Computed values

Q: What does HSE06 give for the Ca-Ag-Cu-Sn compound Ca2AgCu3Sn4 (C222, #21)?
A: The density of states within about 0.4 eV of the Fermi level is 0.321 states/eV per atom.

Q: What does PBEsol give for a substitutional Zr impurity at the Gd site in zircon-type VGdO4 (1/6 substitution)?
A: The lattice constant a is 7.120 Å, the lattice constant c is 6.258 Å, the mean distance from the doped site to its 8 nearest neighbours is 2.248 Å and the change in volume per atom is -2.411 %.

Task: estimate the PBEsol result for the Zn-Al compound ZnAl3 (C2/m, #12).
Answer: lattice constant a 4.862 Å, lattice constant b 2.817 Å, lattice constant c 9.331 Å, density 3.863 g/cm³, mean distance to the nearest neighbour 2.774 Å and β of the conventional cell 100.1 °

Q: What does PBEsol give for the Co-Zn-Sn compound CoZnSn (Ama2, #40)?
A: The density of states within about 0.2 eV of the Fermi level is 0.561 states/eV per atom, the shear modulus (Hill average) is 49.27 GPa, the Young's modulus (Hill average) is 127.8 GPa, the Poisson's ratio (Hill average) is 0.297, the longitudinal speed of sound in a polycrystal is 4.572 km/s and the transverse speed of sound in a polycrystal is 2.456 km/s.